Computed values

## clean Si(001)-2×1, with its top layer of As, neutral S atom on Si's site, 2.36 nm² cell
r2SCAN+rVV10 results
remark: this method missed its lab check; includes a rearrangement of the surface; may include the trapping of the dopant's carrier
E(layer 2) − E(layer 9): -0.50 eV
ΔE_seg (L9 → L3, trough site between dimer rows), <0 favourable: 0.02 eV
ΔE(9→3) under a dimer row, negative when favorable: -0.19 eV